Calculated properties

HfCl4 adsorbed on a full inhibitor layer of butanethiol (bound by BuSH → C4H9S* + H*; 4.4 per nm²) on bare NiSi(010), in the setting Pnma, whose b is the shortest axis (1.13 nm² cell) was studied in transition-state theory on rev-vdW-DF2//r2SCAN+rVV10 (remark: not checked against measurements; the slab has a lower form; with estimated vibrations), where its Arrhenius desorption activation energy of the intact molecule at 250 °C equals 0.44 eV, its base-10 logarithm of the rate constant for desorption of the intact molecule in s⁻¹ at 150 °C equals 11.3, its base-10 logarithm of the rate constant for desorption of the intact molecule in s⁻¹ at 250 °C equals 12.3 and its base-10 logarithm of the rate constant for desorption of the intact molecule in s⁻¹ at 350 °C equals 12.9.
Within transition-state theory on ωB97M-V//r2SCAN+rVV10, bis(acetylacetonato)dicarbonylruthenium adsorbed on amorphous Ta2O5 with 4.7 OH/nm² (1.27 nm² of surface per supercell) (remark: not checked against measurements; crowded by its periodic images; one patch of a glass that a learned potential made; the slab has a lower form) is found to have an Arrhenius desorption activation energy of the intact molecule at 250 °C of 1.71 eV, a base-10 logarithm of the rate constant for desorption of the intact molecule in s⁻¹ at 150 °C of 0.9, a base-10 logarithm of the rate constant for desorption of the intact molecule in s⁻¹ at 250 °C of 4.8, a base-10 logarithm of the rate constant for desorption of the intact molecule in s⁻¹ at 350 °C of 7.5 and a base-10 logarithm of the rate constant for desorption of the intact molecule in s⁻¹ at 450 °C of 9.4.
Pinacolborane adsorbed on amorphous SiO2 with 4.1 OH/nm² (1.45 nm² of surface per supercell) was studied in transition-state theory on rev-vdW-DF2//r2SCAN+rVV10 (remark: not checked against measurements; one patch of a glass that a learned potential made; the slab has a lower form), where its Arrhenius desorption activation energy of the intact molecule at 250 °C equals 0.88 eV, its base-10 logarithm of the rate constant for desorption of the intact molecule in s⁻¹ at 150 °C equals 6.8, its base-10 logarithm of the rate constant for desorption of the intact molecule in s⁻¹ at 250 °C equals 8.9, its base-10 logarithm of the rate constant for desorption of the intact molecule in s⁻¹ at 350 °C equals 10.2 and its base-10 logarithm of the rate constant for desorption of the intact molecule in s⁻¹ at 450 °C equals 11.2.
HfCl4 adsorbed on a full inhibitor layer of aniline (bound by aniline + OH* → C6H6N* + H2O; 2.3 per nm²) on hydroxylated monoclinic ZrO2(-111), with 4.5 bridging OH per nm² (1.33 nm² cell) was studied in transition-state theory on ωB97M-V//r2SCAN+rVV10 (remark: not checked against measurements; with estimated vibrations), where its Arrhenius desorption activation energy of the intact molecule at 250 °C equals 1.89 eV, its base-10 logarithm of the rate constant for desorption of the intact molecule in s⁻¹ at 150 °C equals -5.3, its base-10 logarithm of the rate constant for desorption of the intact molecule in s⁻¹ at 250 °C equals -1.0 and its base-10 logarithm of the rate constant for desorption of the intact molecule in s⁻¹ at 350 °C equals 1.9.
Within transition-state theory on r2SCAN+rVV10, (cyclopentadienyl)tris(dimethylamido)hafnium adsorbed on a full inhibitor layer of CF3COOH (bound by CF3COOH → C2O2F3* + ½ H2; 6.3 per nm²), less one molecule per cell, on clean Ru(0001) surface (1.57 nm² of surface per supercell) (remark: not checked against measurements; the adsorbed precursor is ionized, so this holds only at about one per cell; with estimated vibrations) is found to have an Arrhenius desorption activation energy of the intact molecule at 250 °C of 0.82 eV, a log₁₀ of the Arrhenius prefactor for desorption of the intact molecule, in s⁻¹, at 250 °C of 19.1, a base-10 logarithm of the rate constant for desorption of the intact molecule in s⁻¹ at 150 °C of 9.4, a base-10 logarithm of the rate constant for desorption of the intact molecule in s⁻¹ at 250 °C of 11.3 and a base-10 logarithm of the rate constant for desorption of the intact molecule in s⁻¹ at 350 °C of 12.5.
Tetrakis(ethylmethylamido)hafnium adsorbed on a full inhibitor layer of (dimethylamino)trimethylsilane (bound by SiMe3(NMe2) + H* → SiC3H9* + C2H7N; 2.5 per nm²) on amorphous HfO2 with 6.7 OH/nm² (1.19 nm² of surface per supercell) was studied in transition-state theory on HSE06-D3(BJ)//r2SCAN+rVV10 (remark: not checked against measurements; one patch of a glass that a learned potential made; with estimated vibrations), where its Arrhenius desorption activation energy of the intact molecule at 250 °C equals 0.97 eV, its base-10 logarithm of the rate constant for desorption of the intact molecule in s⁻¹ at 150 °C equals 8.9, its base-10 logarithm of the rate constant for desorption of the intact molecule in s⁻¹ at 250 °C equals 11.1 and its base-10 logarithm of the rate constant for desorption of the intact molecule in s⁻¹ at 350 °C equals 12.6.
Within transition-state theory on optB88-vdW//r2SCAN+rVV10, MoOCl4 adsorbed on a full inhibitor layer of bis(dimethylamino)dimethylsilane (bound by SiMe2(NMe2)2 → SiC6H17N2* + ½ H2; 2.0 per nm²) on bare Mo(110) (1.54 nm² cell) (remark: not checked against measurements; the adsorbed precursor is ionized, so this holds only at about one per cell; with estimated vibrations) is found to have an Arrhenius desorption activation energy of the intact molecule at 400 °C of 2.65 eV, a base-10 logarithm of the rate constant for desorption of the intact molecule in s⁻¹ at 250 °C of -9.0, a base-10 logarithm of the rate constant for desorption of the intact molecule in s⁻¹ at 400 °C of -3.3 and a base-10 logarithm of the rate constant for desorption of the intact molecule in s⁻¹ at 550 °C of 0.3.
MoO2Cl2 adsorbed on a full inhibitor layer of butanal (bound by butanal → C4H7O* + H*; 3.8 per nm²), less one molecule per cell, on bare C54-TiSi2(001) slab (1.57 nm² of surface per supercell) was studied in transition-state theory on r2SCAN+rVV10 (remark: not checked against measurements; the slab has a lower form; with estimated vibrations), where its Arrhenius desorption activation energy of the intact molecule at 400 °C equals 3.29 eV, its log₁₀ of the Arrhenius prefactor for desorption of the intact molecule, in s⁻¹, at 400 °C equals 17.9, its base-10 logarithm of the rate constant for desorption of the intact molecule in s⁻¹ at 250 °C equals -13.8, its base-10 logarithm of the rate constant for desorption of the intact molecule in s⁻¹ at 400 °C equals -6.7 and its base-10 logarithm of the rate constant for desorption of the intact molecule in s⁻¹ at 550 °C equals -2.3.
(cyclopentadienyl)tris(dimethylamido)hafnium adsorbed on a full inhibitor layer of benzaldehyde (bound by benzaldehyde → C7H5O* + ½ H2; 2.0 per nm²), less one molecule per cell, on clean W(110) surface (1.48 nm² of surface per supercell) was studied in transition-state theory on optB88-vdW//r2SCAN+rVV10 (remark: not checked against measurements; with estimated vibrations), where its Arrhenius desorption activation energy of the intact molecule at 250 °C equals 2.05 eV, its base-10 logarithm of the rate constant for desorption of the intact molecule in s⁻¹ at 150 °C equals -0.4, its base-10 logarithm of the rate constant for desorption of the intact molecule in s⁻¹ at 250 °C equals 4.3 and its base-10 logarithm of the rate constant for desorption of the intact molecule in s⁻¹ at 350 °C equals 7.4.
Within transition-state theory on r2SCAN+rVV10, MoO2Br2 adsorbed on a full inhibitor layer of acetylacetone (enol) (bound by Hacac + NH2* → C5H7O2* + NH3; 3.4 per nm²), less one molecule per cell, on amorphous Si3N4 with surface densities of 4.3 NH2 and 4.3 NH per nm² (1.16 nm² of surface per supercell) (remark: not checked against measurements; one patch of a glass that a learned potential made; the slab has a lower form; with estimated vibrations) is found to have an Arrhenius desorption activation energy of the intact molecule at 400 °C of 0.98 eV, a log₁₀ of the Arrhenius prefactor for desorption of the intact molecule, in s⁻¹, at 400 °C of 17.2, a base-10 logarithm of the rate constant for desorption of the intact molecule in s⁻¹ at 250 °C of 7.8, a base-10 logarithm of the rate constant for desorption of the intact molecule in s⁻¹ at 400 °C of 9.9 and a base-10 logarithm of the rate constant for desorption of the intact molecule in s⁻¹ at 550 °C of 11.2.
Within transition-state theory on r2SCAN+rVV10, bis(ethylcyclopentadienyl)ruthenium adsorbed on a full inhibitor layer of 1,2,4-triazole (bound by triazole → C2H2N3* + ½ H2; 5.6 per nm²), less one molecule per cell, on pristine TiN(100) (1.78 nm² of surface per supercell) (remark: not checked against measurements; with estimated vibrations) is found to have an Arrhenius desorption activation energy of the intact molecule at 250 °C of 0.81 eV, a log₁₀ of the Arrhenius prefactor for desorption of the intact molecule, in s⁻¹, at 250 °C of 18.2, a base-10 logarithm of the rate constant for desorption of the intact molecule in s⁻¹ at 150 °C of 8.6, a base-10 logarithm of the rate constant for desorption of the intact molecule in s⁻¹ at 250 °C of 10.5 and a base-10 logarithm of the rate constant for desorption of the intact molecule in s⁻¹ at 350 °C of 11.7.
Within transition-state theory on rev-vdW-DF2//r2SCAN+rVV10, MoCl5 adsorbed on a full inhibitor layer of acetic acid (bound by AcOH + OH* → C2H3O2* + H2O; 4.1 per nm²) on amorphous TiO2 with 4.1 OH/nm² (1.46 nm² of surface per supercell) (remark: not checked against measurements; one patch of a glass that a learned potential made; with estimated vibrations) is found to have an Arrhenius desorption activation energy of the intact molecule at 400 °C of 0.84 eV, a base-10 logarithm of the rate constant for desorption of the intact molecule in s⁻¹ at 250 °C of 10.2, a base-10 logarithm of the rate constant for desorption of the intact molecule in s⁻¹ at 400 °C of 12.0 and a base-10 logarithm of the rate constant for desorption of the intact molecule in s⁻¹ at 550 °C of 13.2.
MoO2Br2 adsorbed on model native oxide of W: a-WO3, 4.1 OH nm⁻² (1.46 nm² of surface per supercell) was studied in transition-state theory on optB88-vdW//r2SCAN+rVV10 (remark: not checked against measurements; one patch of a glass that a learned potential made), where its Arrhenius desorption activation energy of the intact molecule at 250 °C equals 0.71 eV, its base-10 logarithm of the rate constant for desorption of the intact molecule in s⁻¹ at 150 °C equals 8.7, its base-10 logarithm of the rate constant for desorption of the intact molecule in s⁻¹ at 250 °C equals 10.4, its base-10 logarithm of the rate constant for desorption of the intact molecule in s⁻¹ at 350 °C equals 11.5 and its base-10 logarithm of the rate constant for desorption of the intact molecule in s⁻¹ at 450 °C equals 12.2.
(benzene)(1,3-cyclohexadiene)ruthenium adsorbed on Cu native-oxide surrogate, Cu2O(100) with 5.6 bridging OH per square nanometer (1.43 nm² of surface per supercell) was studied in transition-state theory on optB88-vdW//r2SCAN+rVV10 (remark: not checked against measurements), where its Arrhenius desorption activation energy of the intact molecule at 250 °C equals 0.87 eV, its base-10 logarithm of the rate constant for desorption of the intact molecule in s⁻¹ at 150 °C equals 7.2, its base-10 logarithm of the rate constant for desorption of the intact molecule in s⁻¹ at 250 °C equals 9.2, its base-10 logarithm of the rate constant for desorption of the intact molecule in s⁻¹ at 350 °C equals 10.5 and its base-10 logarithm of the rate constant for desorption of the intact molecule in s⁻¹ at 450 °C equals 11.4.
Bis(cyclopentadienyl)ruthenium adsorbed on a full inhibitor layer of 3-hexyne (bound by hexyne → C6H9* + ½ H2; 2.7 per nm²), less one molecule per cell, on clean Cu(111) surface (1.48 nm² of surface per supercell) was studied in transition-state theory on r2SCAN+rVV10 (remark: not checked against measurements; with estimated vibrations), where its Arrhenius desorption activation energy of the intact molecule at 250 °C equals 0.78 eV, its log₁₀ of the Arrhenius prefactor for desorption of the intact molecule, in s⁻¹, at 250 °C equals 16.3, its base-10 logarithm of the rate constant for desorption of the intact molecule in s⁻¹ at 150 °C equals 6.9, its base-10 logarithm of the rate constant for desorption of the intact molecule in s⁻¹ at 250 °C equals 8.8 and its base-10 logarithm of the rate constant for desorption of the intact molecule in s⁻¹ at 350 °C equals 9.9.
MoO2Cl2 adsorbed on a full inhibitor layer of butylamine (bound by BuNH2 + OH* → C4H10N* + H2O; 3.6 per nm²) on amorphous Al2O3 with 7.2 OH/nm² (1.11 nm² of surface per supercell) was studied in transition-state theory on rev-vdW-DF2//r2SCAN+rVV10 (remark: not checked against measurements; one patch of a glass that a learned potential made; the slab has a lower form; with estimated vibrations), where its Arrhenius desorption activation energy of the intact molecule at 400 °C equals 0.76 eV, its base-10 logarithm of the rate constant for desorption of the intact molecule in s⁻¹ at 250 °C equals 10.4, its base-10 logarithm of the rate constant for desorption of the intact molecule in s⁻¹ at 400 °C equals 12.1 and its base-10 logarithm of the rate constant for desorption of the intact molecule in s⁻¹ at 550 °C equals 13.1.
Tetrakis(dimethylamido)hafnium adsorbed on a full inhibitor layer of aniline (bound by aniline + OH* → C6H6N* + H2O; 3.6 per nm²) on wurtzite CoO(0001) with 5.7 bridging OH per nm² (a model of native cobalt oxide) (1.40 nm² of surface per supercell) was studied in transition-state theory on optB88-vdW//r2SCAN+rVV10 (remark: not checked against measurements; this method nearly closes the oxide's gap; with estimated vibrations), where its Arrhenius desorption activation energy of the intact molecule at 250 °C equals 0.92 eV, its base-10 logarithm of the rate constant for desorption of the intact molecule in s⁻¹ at 150 °C equals 8.2, its base-10 logarithm of the rate constant for desorption of the intact molecule in s⁻¹ at 250 °C equals 10.3 and its base-10 logarithm of the rate constant for desorption of the intact molecule in s⁻¹ at 350 °C equals 11.7.